DFT-r2SCAN run on one helium atom introduced into the amorphous Ti42Si8N50 structure, in one cell, at the highest saddle of the easiest endless path, with nearby atoms Ti 1.96, N 2.17, N 2.25 Å away (remark: a learned potential made the glass; no mode is imaginary here, as the unstable one also moves the host) finished: ω_min of the three He vibrational modes in the frozen-host approximation = 490 cm⁻¹, partial-Hessian vibrational frequency (only the He atom displaced, middle of three modes) = 552 cm⁻¹, wavenumber of the highest of three localised helium modes in a rigid host = 621 cm⁻¹